La2S3 (space group C2/m) / r²SCAN+rVV10 / formation energy -2.38 eV/atom [experiment: La2S3 (phase not stated): formation enthalpy -306.8 kcal/mol (298 K)]